Calculated properties

crystal & space group & method & result \\
\hline
YAcRb₂S₄ & No. 10 & DFT (r2SCAN) & mean S–neighbor distance (6 nearest neighbors) 3.142 Å \\
La₆N₂O₂SeS₃ & No. 8 & DFT (r2SCAN) & mean S–neighbor distance (6 nearest neighbors) 3.117 Å; mean Se–neighbor distance (6 nearest neighbors) 3.099 Å \\
Sn₂Pb₂TeSSe₂ & No. 6 & DFT (r2SCAN) & mean S–neighbor distance (6 nearest neighbors) 3.090 Å; mean Te–neighbor distance (6 nearest neighbors) 3.183 Å \\
Tl₂YLaTeS₃ & No. 6 & DFT (r2SCAN) & mean S–neighbor distance (6 nearest neighbors) 3.118 Å; mean Te–neighbor distance (6 nearest neighbors) 3.253 Å \\
Pb₄CaSe₃S₂ & No. 8 & DFT (r2SCAN) & mean S–neighbor distance (6 nearest neighbors) 2.997 Å; mean Se–neighbor distance (6 nearest neighbors) 3.052 Å \\
Sr₅Te₂S₂Se & No. 12 & DFT-PBEsol & mean S–neighbor distance (6 nearest neighbors) 3.057 Å; mean Te–neighbor distance (6 nearest neighbors) 3.234 Å \\
Zr3SeS2H3Cl3 & Cm & r2SCAN+D3(BJ) & mean S–neighbor distance (6 nearest neighbors) 2.599 Å; mean Se–neighbor distance (6 nearest neighbors) 2.706 Å \\
La3NOSeS & Cm & DFT (r2SCAN) & mean S–neighbor distance (6 nearest neighbors) 3.128 Å; mean Se–neighbor distance (6 nearest neighbors) 3.169 Å \\
Hf3SeS2 & Cmcm & DFT (r2SCAN) & mean S–neighbor distance (6 nearest neighbors) 2.633 Å \\
Lu₄N₂S₂Se & No. 12 & DFT (r2SCAN) & mean S–neighbor distance (6 nearest neighbors) 2.913 Å \\
In₆As₂Se₃S & No. 5 & DFT-PBEsol & mean S–neighbor distance (6 nearest neighbors) 2.821 Å; mean Se–neighbor distance (6 nearest neighbors) 2.887 Å \\
Na2LaBiSe2S2 & P2/m & DFT (r2SCAN) & mean S–neighbor distance (6 nearest neighbors) 2.978 Å; mean Se–neighbor distance (6 nearest neighbors) 2.975 Å \\
YTl2BiSe3S & Pm & DFT (r2SCAN) & mean S–neighbor distance (6 nearest neighbors) 3.063 Å; mean Se–neighbor distance (6 nearest neighbors) 3.103 Å \\
Pb₄SeS₂Te & No. 12 & hybrid DFT (HSE06) & mean S–neighbor distance (6 nearest neighbors) 3.010 Å; mean Se–neighbor distance (6 nearest neighbors) 3.103 Å \\
YLaRbKS₄ & No. 10 & DFT (r2SCAN) & mean S–neighbor distance (6 nearest neighbors) 3.077 Å \\
Gd4O4SeS & C2/m & DFT-PBEsol & mean S–neighbor distance (6 nearest neighbors) 2.918 Å; mean Se–neighbor distance (6 nearest neighbors) 2.934 Å \\
La₆N₄SeS & No. 12 & DFT (r2SCAN) & mean S–neighbor distance (6 nearest neighbors) 3.005 Å; mean Se–neighbor distance (6 nearest neighbors) 3.037 Å \\
Cd₄Mg₂TeSSe₄ & No. 12 & DFT (r2SCAN) & mean S–neighbor distance (6 nearest neighbors) 2.751 Å; mean Te–neighbor distance (6 nearest neighbors) 2.959 Å \\